Computed values

Calculations on TiNb2VN4 (Pmm2) with PET-OMAD-S (machine-learned potential) (remark: without LO-TO splitting) yield a highest Γ-point phonon frequency of 698 cm⁻¹.
With RS-DDH, we obtain for CaCu2SiS4 (I-42m) (-0.8% uniaxial strain along [100]) a theoretical band-gap energy of 3.17 eV.